Computed values

Formula	Space group	System	measured	Functional	Remark	Result
MoW3S5Te3	P3m1	neutral V_Te (site 1 of 3), cell size N_atoms = 36	-	r2SCAN+rVV10	doubtful	net spin moment of the cell 0.103 μB; largest spin moment on one atom 0.030 μB
GaSrBa2 (110)	P4/mmm	8.7-Å-thick slab	-	r2SCAN meta-GGA	-	density of states within about 0.2 eV of the Fermi level 0.905 states/eV per atom
MgCu2SiS3Se	Cm	Br substituting for S (site 2 of 2), 1 in 12	-	B3LYP	-	theoretical widest gap near the Fermi level 1.411 eV; theoretical gap between filled and empty levels 1.411 eV; net spin moment of the cell 1 μB; largest spin moment on one atom 0.267 μB
CuPdRhTi	Pmmm	-	-	DFT (PBEsol)	-	density of states within about 0.4 eV of the Fermi level 0.397 states/eV per atom
SnRh4Sc5 (110)	P4/mmm	8.9-Å-thick slab	-	r2SCAN+D3(BJ)	-	density of states within about 0.2 eV of the Fermi level 0.688 states/eV per atom
AlCdZn2Pt4	Amm2	-	-	HSE06 hybrid DFT	doubtful	density of states within about 0.4 eV of the Fermi level 0.194 states/eV per atom
Y2RhPd	P4/mmm	neutral Pd vacancy, 32-atom cell	-	HSE06 hybrid DFT	-	density of states within about 0.4 eV of the Fermi level 0.483 states/eV per atom
PtYCa2Sr	P4/mmm	neutral V_Ca (site 2 of 2), cell size N_atoms = 30	-	HSE06 hybrid DFT	-	density of states within about 0.4 eV of the Fermi level 0.702 states/eV per atom
Sr2CaGa2Ge2	Immm	(010) surface, 6.9 Å film	-	DFT (PBEsol)	-	surface energy 0.94 J/m²
IrNb	P4/mmm	-	IrNb (phase not stated): band gap = 0 eV (a metal, no gap)	HSE06 hybrid DFT	-	theoretical band gap 0.00 eV
AlMo2WN4	P3m1	neutral H_i, cell size N_atoms = 32	-	r2SCAN meta-GGA	-	largest shift of a host atom 0.061 Å
ordered Sn0.375Si0.125Ge0.5	Amm2	-	-	DFT-LDA	-	density of states within about 0.4 eV of the Fermi level 0.099 states/eV per atom
Bi2LaLi2Na	C2/m	neutral V_Na, 24 atoms per supercell, pure elements as reference	-	SevenNet-l3i5 (machine-learned potential)	-	formation energy 0.69 eV
NbCaO4 (110)	P-1	3.7-Å-thick slab	-	r2SCAN meta-GGA	-	electron affinity 2.99 eV
Cu4Sr4Sb3As	I4mm	-	-	r2SCAN meta-GGA	-	density 5.808 g/cm³; mean distance to the nearest neighbour 2.822 Å; lattice constant a 6.452 Å; lattice constant c 14.35 Å; mean distance from As to its 4 nearest neighbours 2.539 Å; mean distance from Sb to its 4 nearest neighbours 2.823 Å
SnCdSb2	I-42d	-	-	r2SCAN meta-GGA	-	formation energy -0.09 eV per atom